DFT results

| Crystal | System | Method | Remark | Result |
|---|---|---|---|---|
| Σ = 13 (510)[001] symmetrical tilt grain boundary decorated with silver in face-centred cubic Cu | substituting for Cu, 1.02 solute atoms per nm² | LAK + Landauer transport | the same calculation in r2SCAN missed its lab check on pure metals' clean boundaries; may not be converged | specific resistance added to the clean boundary's 0.009 fΩ m²; specific resistance 0.124 fΩ m²; mean electron reflection probability 12.3 %; Landauer conductance per area 0.9877 ×10¹⁵ S/m² |
| Si guest atoms at the symmetric (11-23)[1-100] tilt boundary of hcp Ru | substituting for Ru, 1.21 solute atoms per nm² | LAK + Landauer transport | the same calculation in r2SCAN missed its lab check on pure metals' clean boundaries; may not be converged | specific resistance added to the clean boundary's 0.022 fΩ m²; specific resistance 0.679 fΩ m²; mean electron reflection probability 54.3 %; Landauer conductance per area 0.7998 ×10¹⁵ S/m² |
| B-doped Σ5 (310)[001] symmetric tilt grain boundary in fcc Rh | interstitial, 4.38 solute atoms per nm² | PBEsol + Landauer transport | the same calculation in r2SCAN missed its lab check on pure metals' clean boundaries; may not be converged | specific resistance added to the clean boundary's 0.016 fΩ m²; specific resistance 0.559 fΩ m²; mean electron reflection probability 56.8 %; Landauer conductance per area 1.016 ×10¹⁵ S/m² |
| B_i at the Σ5(310)[001] STGB in L1_2 Al3Sc | 0.95 solute atoms per nm² | LAK + Landauer transport | the same calculation in r2SCAN missed its lab check on pure metals' clean boundaries; may not be converged | specific resistance added to the clean boundary's 0.14 fΩ m²; specific resistance 1.95 fΩ m²; mean electron reflection probability 53.0 %; Landauer conductance per area 0.2713 ×10¹⁵ S/m² |
| interstitially O-doped asymmetric Σ75 52.2° (3 -4 0)/(2 -11 10) GB of CsCl-type NiAl | site ranked 2 of 141 from the most stable by a learned potential, 0.81 solute atoms per nm² | PBEsol + Landauer transport | the same calculation in r2SCAN missed its lab check on pure metals' clean boundaries; may depend on the cell's size; may not be converged | specific resistance added to the clean boundary's 0.090 fΩ m²; specific resistance 0.779 fΩ m²; mean electron reflection probability (incident from the (3 -4 0) grain) 44.4 %; mean electron reflection probability (incident from the (2 -11 10) grain) 44.8 %; Landauer conductance per area 0.5727 ×10¹⁵ S/m² |
| B at the Σ9 (221)[1-10] symmetric tilt grain boundary in fcc Ir | interstitial, 2.25 solute atoms per nm² | r2SCAN + Landauer transport | this method missed its lab check on pure metals' clean boundaries; may not be converged | specific resistance added to the clean boundary's 0.036 fΩ m²; specific resistance 0.670 fΩ m²; mean electron reflection probability 56.8 %; Landauer conductance per area 0.8474 ×10¹⁵ S/m² |
| Cl substituting for Ru at the Σ5 (210)[001] symmetric tilt grain boundary in CsCl-type RuAl | 0.84 solute atoms per nm² | LAK + Landauer transport | the same calculation in r2SCAN missed its lab check on pure metals' clean boundaries; may not be converged | specific resistance added to the clean boundary's 0.28 fΩ m²; specific resistance 2.23 fΩ m²; mean electron reflection probability 74.8 %; Landauer conductance per area 0.3351 ×10¹⁵ S/m² |
| C at the Σ9 (221)[1-10] symmetric tilt grain boundary in bcc Mo | interstitial, 1.12 solute atoms per nm² | LAK + Landauer transport | the same calculation in r2SCAN missed its lab check on pure metals' clean boundaries; may not be converged | specific resistance added to the clean boundary's -0.018 fΩ m²; specific resistance 0.927 fΩ m²; mean electron reflection probability 51.6 %; Landauer conductance per area 0.5570 ×10¹⁵ S/m² |
| C at an interstitial site of the asymmetric 31° (-5 -3 4)/(-3 2 1) grain boundary in θ-CuAl2 | site ranked 50 of 95 from the most stable by a learned potential, 0.91 solute atoms per nm² | LAK + Landauer transport | the same calculation in r2SCAN missed its lab check on pure metals' clean boundaries | specific resistance added to the clean boundary's 0.126 fΩ m²; specific resistance 1.16 fΩ m²; mean electron reflection probability (incident from the (-5 -3 4) grain) 52.6 %; mean electron reflection probability (incident from the (-3 2 1) grain) 51.1 %; Landauer conductance per area 0.4472 ×10¹⁵ S/m² |